Calculated properties

Q: What does HSE06//r²SCAN+rVV10 give for an originally bare m-HfO2(-111) slab with 3.1 S atoms/nm² substituted on O sites (periodic surface cell, 1.31 nm² in area)?
A: The shift of the vacuum level from the unmodified surface, relative to the potential deep in the slab is 0.95 eV.

Task: estimate the r²SCAN+rVV10 result for the reaction O-H* + HfCl4 → O-HfCl3* + HCl (first ligand exchange) on amorphous SiO2 with 4.1 OH per nm² (1.45 nm² cell) (remark: one patch of a glass that a learned potential made; the reference surface relaxed to a lower form).
Answer: formed Hf-O bond length in the final state (FS) 2.21 Å